Calculated properties

Calculations on PdCo3 in R-3m (-2.25% biaxial strain in the (0001) plane) with PET-OMat-S (machine-learned potential) yield an energy relative to the unstrained cell of 17.19 meV/atom and a mean in-plane stress, positive in tension of -10.46 GPa.

Calculations on CdCl2 in R-3m, No. 166 (+1% isotropic strain within the (0001) plane) with PBE+D3(BJ) yield an energy relative to the unstrained cell of 0.995 meV/atom and a mean in-plane stress, positive in tension of 0.628 GPa.